{"formula": "a single Ag adatom on Rh(111) under 3% of biaxial compression", "xc": "RPBE", "remark": "the same calculation in r2SCAN+rVV10 missed its lab check on metal adatoms", "adsorption energy from the free atom (negative if bound) [eV]": -1.947}
{"formula": "gas-phase dissociative electron attachment e⁻ + HfF4(PMe3) → HfF3(PMe3)⁻ (as loosely held pieces) + F", "xc": "ωB97M-V//ωB97X-D3(BJ)", "remark": "not checked against measurements", "thermochemical threshold energy at 0 K [eV]": 6.35}
{"formula": "gaseous WCpH2", "case": "name: (cyclopentadienyl)dihydridotungsten", "xc": "binary-encounter-Bethe (BEB) theory on G0W0 levels//ωB97X-D3(BJ)", "remark": "not checked against measurements; a ground state's spin is unsure", "electron-impact ionization rate coefficient (Maxwellian electrons, kT = 2 eV) [m³/s]": 1.2e-15, "electron-impact ionization rate coefficient (Maxwellian electrons, kT = 3 eV) [m³/s]": 7e-15, "electron-impact ionization rate coefficient (Maxwellian electrons, kT = 5 eV) [m³/s]": 3.6e-14, "electron-impact ionization rate coefficient (Maxwellian electrons, kT = 10 eV) [m³/s]": 1.5e-13}
{"formula": "clean (101) face of TiO2 in the anatase structure", "case": "O atom (bonded to C, and to Ti of the surface) of intact adsorbed acetic acid, coverage 0.86 per nm²", "xc": "r2SCAN on r2SCAN+rVV10 geometries", "Bader charge of O (ground state) [e]": -1.25, "Bader charge of O (with the core hole, counting its charge) [e]": -0.73, "adsorbate's gain of Bader electrons with the core hole (which overstates the charge transfer)": 0.16}
{"formula": "Mg-substituted polar orthorhombic ZrO2 with Mg on 6.25% of cation sites and 3.12% of the O sites vacant to compensate it", "case": "clamped to the polar phase's (001) plane at 0% biaxial strain, in its own lowest orientation, one quasi-random Zr30Mg2O62 cell", "xc": "r2SCAN+rVV10", "remark": "the best-oriented polar phase is strongly distorted", "volume per cation site [Å³]": 33.70, "mean in-plane stress (positive if tensile) [GPa]": -0.6}
{"formula": "Si–O bond cleavage by H2O in the PSG cluster model SiF3-OPO(OH)2 in aqueous solution", "case": "3 further explicit waters, in pure water, associative path", "xc": "LC-ωPBE-D3(BJ)/SMD//B3LYP-D4", "remark": "this method missed its lab check", "Gibbs energy barrier at 25 °C (largest rise from the reactants or any minimum reached first) [kJ/mol]": 29.4, "log10 of the Eyring rate per bond in s⁻¹ (25 °C, in pure water)": 7.6}
{"formula": "La- and Nb-codoped o-HfO2 (Pca2₁), La at 6.25% and Nb at 6.25% of the cation sublattice", "case": "(001) film at 0% biaxial strain, one quasi-random Hf28La2Nb2O64 cell, lowest unconstrained path found for polarization reversal in 32 formula units", "xc": "r2SCAN meta-GGA", "remark": "not checked against measurements", "switching barrier [meV per formula unit]": 42.1}
{"formula": "baddeleyite (ZrO2)", "case": "complex formed by Al replacing Zr and an interstitial F atom, charge -1, spin 1/2, about C1 symmetry, nucleus: Zr with 7 O at 2.09 to 2.29 Å and 1 F at 2.15 Å, 2.21 Å from the atom with the most spin", "xc": "HSE06 hybrid DFT", "remark": "this charge is never the stable one", "quadrupole coupling eQVzz/h of ⁹¹Zr [MHz]": -27.3, "field-gradient asymmetry η": 0.66, "net spin on the atom (in its Voronoi cell) [electrons]": -0.015, "net s spin on the atom (in its PAW sphere) [electrons]": -0.003, "net p spin on the atom (in its PAW sphere) [electrons]": -0.001, "net d spin on the atom (in its PAW sphere) [electrons]": -0.011}
{"formula": "clean Si-Co-Si trilayer-terminated CoSi2(111)", "case": "surface Si atom (bonded to 3 Co and 3 Si, and to Cl of the adsorbate; level with the adsorbate-free surface's top heavy atom; one of 3 alike) beside reacted WCl6 (split into Cl5W (on Co and Si) and Cl (on Si)), coverage 0.91 per nm²", "xc": "r2SCAN on r2SCAN+rVV10 geometries", "remark": "other products may be lower", "Bader charge of Si (ground state) [e]": 0.97, "Bader charge of Si (with the core hole, counting its charge) [e]": 0.01, "range of the initial-state Si 2p3/2 shifts over the like atoms (highest less lowest) [eV]": 0.09}
{"formula": "amorphous InGaZnO4 with 6.9 OH per nm²", "case": "surface Ga atom (bonded to 4 O, and to O of the adsorbate; 1.1 Å below the adsorbate-free surface's top heavy atom) beside the adsorbed product of the step O-MoF5* + H2O → O-MoF4(OH)* + HF (earlier: MoF6 binds at O-H and loses F as HF), coverage 0.86 per nm²", "xc": "r2SCAN ΔSCF on r2SCAN+rVV10 geometries", "remark": "its lab check passed, but had no case like this; one small patch, and a learned potential made the glass; the surface is metastable, as it has a lower form; its calibration, in a metal, may not carry over; the product may have lower forms", "core-level Ga 2p3/2 binding energy (from the vacuum level of the adsorbate-free surface, calibrated to one measured line) [eV]": 1122.24}
{"formula": "Ta54Si36N10 as a non-crystalline solid", "case": "melt-quenched", "xc": "LDA on PBEsol geometries", "remark": "a learned potential made the glass", "density of states at the Fermi level [states/(eV atom)]": 0.48}
{"formula": "amorphous In-Ga mixed oxide with a molar In-to-Ga ratio of 1:2", "case": "Ga atom (bonded to 5 O; 3.43 Å from the defect) at an O vacancy holding two H (charge 0; as two H on metals; the missing O was bonded to 1 In and 2 Ga; nearest metals Ga at 2.0 Å, Ga at 2.2 Å, In at 2.3 Å, Ga at 2.8 Å and Ga at 3.5 Å)", "xc": "r2SCAN meta-GGA", "remark": "such values missed their lab check; a learned potential made the glass; the sign means little, as η is near 1", "quadrupole coupling C_Q of ⁷¹Ga [MHz]": -22.3, "field-gradient asymmetry η": 0.92}
{"formula": "O vacancy with added H and F near the interface of monoclinic HfO2(001) on amorphous SiO2", "case": "0.2 Å into the monoclinic HfO2 from interface 1", "xc": "TASK", "remark": "one site in one model; includes a wider rearrangement of the stack; the same calculation in HSE06 missed its lab check", "transition level above valence band of monoclinic HfO2 (+2/0) [eV]": 3.00}
{"formula": "V_CH complex close to the SiO2-on-polar-4H-SiC interface", "case": "3.8 Å into the 4H-SiC from interface 1, the Si face, (0001), of 4H-SiC against SiO2", "xc": "HSE06 hybrid DFT", "remark": "one site in one model; the passivant doesn't stay bonded at the defect; this method missed its lab check", "transition level above valence band of 4H-SiC (0/-1) [eV]": 2.28}
{"formula": "gas-phase addition Mo((CH3)3CN)2Cl2 + HI → Mo((CH3)3CNH)((CH3)3CN)Cl2I", "xc": "transition-state theory with Eckart tunneling on PW6B95-D3(BJ)//ωB97X-D3(BJ)", "remark": "not checked against measurements; may be far slower at low pressure", "log10 of the rate constant in cm³ molecule⁻¹ s⁻¹ (100 °C, high-pressure limit)": -14.8, "log10 of the rate constant in cm³ molecule⁻¹ s⁻¹ (200 °C, high-pressure limit)": -14.6, "log10 of the rate constant in cm³ molecule⁻¹ s⁻¹ (300 °C, high-pressure limit)": -14.4, "log10 of the rate constant in cm³ molecule⁻¹ s⁻¹ (400 °C, high-pressure limit)": -14.3}
{"formula": "β-Si3N4(0001) with 6.0 NH2/nm² and 6.0 NH/nm²", "case": "band of the free N-H stretch of hydrogen-bonded NH2 bonded to Hf and Si (the higher in wavenumber of 2 such; one mode per cell) at the reacting site before the step N-H* + N-Hf(NH2)3* → (N)2Hf(NH2)2* + NH3 (earlier: HfCl4 binds at N-H and loses Cl as HCl, then NH3 replaces the grafted group's Cl with NH2, releasing HCl (three times)), 1.5 nm² cell", "xc": "r2SCAN+rVV10", "remark": "not checked against measurements", "infrared intensity (per cell, field normal to the surface) [km/mol]": 4.2}
{"formula": "ordered In0.25Al0.75P", "sg": "P-43m", "case": "Ba replacing Al, an ordered alloy", "xc": "DD-RSH-CAM", "remark": "this method missed its lab check", "transition level above valence band (0/-1) [eV]": 1.05, "transition level below conduction band (0/-1) [eV]": 1.50}
{"formula": "4H-SiC", "sg": "P6_3mc", "case": "Fe replacing Si, on the hexagonal site of Si, net spin 4 μB at charge 0 and 5 μB at charge -1", "xc": "HSE06 hybrid DFT", "remark": "from an extrapolated curve; such barriers missed their lab check, and real ones can be far lower", "classical capture barrier from the configuration-coordinate curves (hole capture at charge -1) [eV]": 0.37}
{"formula": "DB_As (back bonds to two Ga) near the interface between Al2O3 and (001)-oriented GaAs with As termination", "case": "0.7 Å into the GaAs from interface 1, the upper As-terminated (001) face of GaAs against Al2O3, total charge 0, reaction: As-H + H′2 → As-H′ + HH′", "xc": "HISS", "remark": "one path at one site in one model; an end point may not be fully relaxed; more than one step, with one saddle converged; not checked against measurements", "reverse barrier [eV]": 1.43}
{"formula": "amorphous In-Ga mixed oxide with a molar In-to-Ga ratio of 2:1", "case": "O atom (bonded to 4 In; to 3 In and 1 Ga without the defect; 1.98 Å from the defect) at an O vacancy holding one H (charge +1; as H on metal; the missing O was bonded to 4 In; nearest metals In at 2.0 Å, In at 2.3 Å, In at 2.4 Å, In at 2.5 Å and In at 3.3 Å)", "xc": "LAK on r2SCAN geometries", "remark": "such values missed their lab check; a learned potential made the glass; includes a lasting rearrangement of the glass", "quadrupole coupling C_Q of ¹⁷O [MHz]": 2.94}
{"formula": "fluorinated m-HfO2(-111) at a coverage of 18.3 F atoms nm⁻²", "case": "O atom (bonded to H and O, and to Hf of the surface; donating an H bond to F) of intact adsorbed H2O2, coverage 0.76 per nm²", "xc": "HSE06 ΔSCF on r2SCAN+rVV10 geometries", "remark": "its lab check passed, but had no case like this; the surface is metastable, as it has a lower form; a bond of the surface opens; less sure, as electrons probably drifted into a level that the hole pulls down", "core-level O 1s binding energy (from the vacuum level of the adsorbate-free surface, calibrated to one measured line) [eV]": 541.61, "core-level O 1s binding-energy shift (relative to the substrate's own line) [eV]": 3.66}
{"formula": "bixbyite Sc2O3", "case": "Zr replacing Sc, on the Sc site with 6 O neighbours at a mean 2.12 Å, net spin 1 μB at charge 0 and 0 μB at charge -1", "xc": "HSE06 hybrid DFT", "remark": "one charge is never the lowest (negative U)", "transition level above valence band (0/-1) [eV]": 5.19, "transition level below conduction band (0/-1) [eV]": 0.52}
{"formula": "Ru", "sg": "P6_3/mmc", "case": "substitutional Si-Si pair on Ru sites, 96-site supercell, 5.02 Å apart, on lattice sites 5.06 Å apart, sharing 1 host neighbour", "xc": "r2SCAN meta-GGA", "change in the relaxation volume on pairing [Å³]": -0.1, "largest displacement of a host atom [Å]": 0.02, "Bader charge of Si [e]": 0.34, "shortest Si-Ru distance [Å]": 2.63, "displacement of Si off the lattice site [Å]": 0.02}
{"formula": "amorphous Ga-Zn mixed oxide with a molar Ga-to-Zn ratio of 1:2", "case": "Zn atom (bonded to 4 O and 1 H; to 4 O without the defect; 1.30 Å from the defect) at an O vacancy holding one H (charge -1; as H on metal; the missing O was bonded to 1 Ga and 2 Zn; nearest metals Zn at 1.3 Å, Zn at 2.0 Å, Ga at 2.7 Å, Ga at 3.2 Å and Ga at 3.4 Å)", "xc": "LAK on r2SCAN geometries", "remark": "such values missed their lab check; a learned potential made the glass; metals trap two of the electrons, and in HSE06 such forms are almost never as stable as charge +1", "quadrupole coupling C_Q of ⁶⁷Zn [MHz]": -8.5}